Calculated properties

* the gas-phase protolysis Rh(EtCp)(CO)2 + N2H4 → Rh(NH2NH)(CO)2 + EtCpH, EtCpH: 1-ethylcyclopentadiene: transition-state theory with Eckart tunneling on PBE0-D3(BJ)//ωB97X-D3(BJ) (remark: the same calculation in ωB97M-V missed its lab check on rates) log10 of the rate constant in cm³ molecule⁻¹ s⁻¹ (100 °C, high-pressure limit) -30.0, log10 of the rate constant in cm³ molecule⁻¹ s⁻¹ (200 °C, high-pressure limit) -26.8, log10 of the rate constant in cm³ molecule⁻¹ s⁻¹ (300 °C, high-pressure limit) -24.6, log10 of the rate constant in cm³ molecule⁻¹ s⁻¹ (400 °C, high-pressure limit) -23.1
* the gas-phase silylation WOF4 + SiHCl3 → WO(SiCl3)F3 + HF: transition-state theory with Eckart tunneling on PW6B95-D3(BJ)//ωB97X-D3(BJ) (ωB97X-V for some structures) (remark: not checked against measurements) log10 of the rate constant in cm³ molecule⁻¹ s⁻¹ (100 °C, high-pressure limit) -42.7, log10 of the rate constant in cm³ molecule⁻¹ s⁻¹ (200 °C, high-pressure limit) -36.8, log10 of the rate constant in cm³ molecule⁻¹ s⁻¹ (300 °C, high-pressure limit) -33.0, log10 of the rate constant in cm³ molecule⁻¹ s⁻¹ (400 °C, high-pressure limit) -30.2
* gas-phase WOF4 + CH3CH(CH3)OH ⟶ WO(CH3CH(CH3)O)F3 + HF: transition-state theory with Eckart tunneling on ωB97M-V//ωB97X-D3(BJ) (remark: this method missed its lab check on rates; overstated, as the saddle lies below the reactants) log10 of the rate constant in cm³ molecule⁻¹ s⁻¹ (100 °C, high-pressure limit) -14.2, log10 of the rate constant in cm³ molecule⁻¹ s⁻¹ (200 °C, high-pressure limit) -14.5, log10 of the rate constant in cm³ molecule⁻¹ s⁻¹ (300 °C, high-pressure limit) -14.6, log10 of the rate constant in cm³ molecule⁻¹ s⁻¹ (400 °C, high-pressure limit) -14.6
* gas-phase addition reaction between MoO2(acac)2 and NH3 that gives Mo(NH2O)(acac)2(OH), acac: acetylacetonate: transition-state theory with Eckart tunneling on PBE0-D3(BJ)//ωB97X-D3(BJ) (remark: not checked against measurements; needs a change of spin, so may be far slower; may be far slower at low pressure; a path in another spin may be far faster) log10 of the rate constant in cm³ molecule⁻¹ s⁻¹ (100 °C, triplet path, high-pressure limit) -50.7, log10 of the rate constant in cm³ molecule⁻¹ s⁻¹ (200 °C, triplet path, high-pressure limit) -42.9, log10 of the rate constant in cm³ molecule⁻¹ s⁻¹ (300 °C, triplet path, high-pressure limit) -37.7, log10 of the rate constant in cm³ molecule⁻¹ s⁻¹ (400 °C, triplet path, high-pressure limit) -34.0
* gas-phase ligand exchange Ru(CH3)Cp(CO)2 + AlCl3 → RuCpCl(CO)2 + Al(CH3)Cl2: transition-state theory with Eckart tunneling on PBE0-D3(BJ)//ωB97X-D3(BJ) (remark: not checked against measurements) log10 of the rate constant in cm³ molecule⁻¹ s⁻¹ (100 °C, high-pressure limit) -20.7, log10 of the rate constant in cm³ molecule⁻¹ s⁻¹ (200 °C, high-pressure limit) -19.5, log10 of the rate constant in cm³ molecule⁻¹ s⁻¹ (300 °C, high-pressure limit) -18.8, log10 of the rate constant in cm³ molecule⁻¹ s⁻¹ (400 °C, high-pressure limit) -18.2
* the gas-phase oxidative addition Rh(hfac)(CO)2 + CH4 → RhH(hfac)(CH3)(CO)2, hfac: hexafluoroacetylacetonate: transition-state theory with Eckart tunneling on PW6B95-D3(BJ)//ωB97X-D3(BJ) (remark: the same calculation in ωB97M-V missed its lab check on rates; may be far slower at low pressure) log10 of the rate constant in cm³ molecule⁻¹ s⁻¹ (100 °C, high-pressure limit) -35.8, log10 of the rate constant in cm³ molecule⁻¹ s⁻¹ (200 °C, high-pressure limit) -30.8, log10 of the rate constant in cm³ molecule⁻¹ s⁻¹ (300 °C, high-pressure limit) -27.5, log10 of the rate constant in cm³ molecule⁻¹ s⁻¹ (400 °C, high-pressure limit) -25.2
* the gas-phase protolysis NbCp(CO)4 + HCl → NbCl(CO)4 + CpH: transition-state theory with Eckart tunneling on r2SCAN-D4//ωB97X-D3(BJ) (remark: the same calculation in ωB97M-V missed its lab check on rates; a lower saddle may exist) log10 of the rate constant in cm³ molecule⁻¹ s⁻¹ (100 °C, high-pressure limit) -32.0, log10 of the rate constant in cm³ molecule⁻¹ s⁻¹ (200 °C, high-pressure limit) -28.0, log10 of the rate constant in cm³ molecule⁻¹ s⁻¹ (300 °C, high-pressure limit) -25.4, log10 of the rate constant in cm³ molecule⁻¹ s⁻¹ (400 °C, high-pressure limit) -23.6
* gas-phase ligand exchange Ti(CH3)2Cp2 + SiH2Cl2 → Ti(CH3)Cp2Cl + SiH2ClCH3: transition-state theory with Eckart tunneling on ωB97M-V//ωB97X-D3(BJ) (remark: not checked against measurements; part of the path wasn't followed, so the barrier may be higher) log10 of the rate constant in cm³ molecule⁻¹ s⁻¹ (100 °C, high-pressure limit) -23.1, log10 of the rate constant in cm³ molecule⁻¹ s⁻¹ (200 °C, high-pressure limit) -21.5, log10 of the rate constant in cm³ molecule⁻¹ s⁻¹ (300 °C, high-pressure limit) -20.5, log10 of the rate constant in cm³ molecule⁻¹ s⁻¹ (400 °C, high-pressure limit) -19.7
* protonolysis reaction Sn(CH3)2(NH2)2(g) + NH3(g) → Sn(CH3)(NH2)3(g) + CH4(g): transition-state theory with Eckart tunneling on PW6B95-D3(BJ)//ωB97X-D3(BJ) (remark: the same calculation in ωB97M-V missed its lab check on rates) log10 of the rate constant in cm³ molecule⁻¹ s⁻¹ (100 °C, high-pressure limit) -35.6, log10 of the rate constant in cm³ molecule⁻¹ s⁻¹ (200 °C, high-pressure limit) -31.0, log10 of the rate constant in cm³ molecule⁻¹ s⁻¹ (300 °C, high-pressure limit) -27.9, log10 of the rate constant in cm³ molecule⁻¹ s⁻¹ (400 °C, high-pressure limit) -25.7
* the gas-phase ligand exchange Hf(N(CH3)2)4 + BCl3 → Hf(N(CH3)2)3Cl + BCl2N(CH3)2: transition-state theory with Eckart tunneling on ωB97M-V//ωB97X-D3(BJ) (remark: not checked against measurements; in ωB97M-V at 300 °C it's limited by collisions, so only an upper bound; overstated, as the saddle lies below the reactants) log10 of the rate constant in cm³ molecule⁻¹ s⁻¹ (100 °C, high-pressure limit) -9.6, log10 of the rate constant in cm³ molecule⁻¹ s⁻¹ (200 °C, high-pressure limit) -9.6, log10 of the rate constant in cm³ molecule⁻¹ s⁻¹ (300 °C, high-pressure limit) -9.5, log10 of the rate constant in cm³ molecule⁻¹ s⁻¹ (400 °C, high-pressure limit) -9.5
* protonolysis reaction SiCl(CH3)3(g) + CH3SH(g) → SiCl(CH3)2(SCH3)(g) + CH4(g): transition-state theory with Eckart tunneling on CCSD(T)//ωB97X-D3(BJ) (remark: the same calculation in ωB97M-V missed its lab check on rates) log10 of the rate constant in cm³ molecule⁻¹ s⁻¹ (100 °C, high-pressure limit) -45.7, log10 of the rate constant in cm³ molecule⁻¹ s⁻¹ (200 °C, high-pressure limit) -39.1, log10 of the rate constant in cm³ molecule⁻¹ s⁻¹ (300 °C, high-pressure limit) -34.8, log10 of the rate constant in cm³ molecule⁻¹ s⁻¹ (400 °C, high-pressure limit) -31.8
* the gas-phase abstraction Rh(C2H4)2(acac) + O → Rh(CH3C(O)CHC(CH2)O)(C2H4)2 + OH, acac: acetylacetonate: transition-state theory with Eckart tunneling on PW6B95-D3(BJ)//ωB97X-D3(BJ) (remark: not checked against measurements) log10 of the rate constant in cm³ molecule⁻¹ s⁻¹ (100 °C, high-pressure limit) -12.5, log10 of the rate constant in cm³ molecule⁻¹ s⁻¹ (200 °C, high-pressure limit) -12.4, log10 of the rate constant in cm³ molecule⁻¹ s⁻¹ (300 °C, high-pressure limit) -12.2, log10 of the rate constant in cm³ molecule⁻¹ s⁻¹ (400 °C, high-pressure limit) -12.1